DFT results

Calculations on CuMn2AlO6 (space group Ibca) with r2SCAN+U yield a volumetric mass density of 5.05 g/cm^3 and an energy above the convex hull of competing phases of 46 meV per atom.
Calculations on Cs4Li4CrMo3O16 (space group P-43m) with r2SCAN+rVV10 yield a volumetric mass density of 3.36 g/cm^3, an energy above the convex hull of competing phases of 15 meV per atom and an energy of cohesion of 5.04 eV per atom.
With r²SCAN, we obtain for Dy4Zn3Al3As9 (space group P-3m1) a volumetric mass density of 6.03 g/cm^3.
Calculations on KNaAg4V2O8 (space group P-1) with r2SCAN+rVV10 yield a volumetric mass density of 5.00 g/cm^3, an energy above the convex hull of competing phases of 40 meV per atom and an energy of cohesion of 4.57 eV per atom.
Calculations on TaMoAs (space group P4/nmm) with r2SCAN+rVV10 yield a volumetric mass density of 11.61 g/cm^3, an energy above the convex hull of competing phases of 108 meV per atom, an energy of cohesion of 6.13 eV per atom and a DOS at EF of 0.34 per eV per atom.
Calculations on Sr3Zn2Sn2 (space group Immm) with r²SCAN yield a volumetric mass density of 4.83 g/cm^3, an energy above the convex hull of competing phases of 15 meV per atom, an energy of cohesion of 2.72 eV per atom and a DOS at EF of 0.38 per eV per atom.
With r²SCAN, we obtain for Cu11Hg6ZnSn5BTe24 (space group P1) a volumetric mass density of 6.59 g/cm^3, an energy above the convex hull of competing phases of 27 meV per atom, an energy of cohesion of 2.75 eV per atom and a DOS at EF of 0.01 per eV per atom.
Calculations on Ta32Se5S8 (space group Imm2) with r2SCAN+rVV10 yield a volumetric mass density of 13.36 g/cm^3, an energy above the convex hull of competing phases of 55 meV per atom, an energy of cohesion of 7.30 eV per atom and a DOS at EF of 0.48 per eV per atom.